Computed values

orthorhombic MoO8RuSr4 in Cmmm by PBE → ΔE_mix vs. I4/mmm Sr2RuO4 and I4/mmm Sr2MoO4 -68.66 meV/atom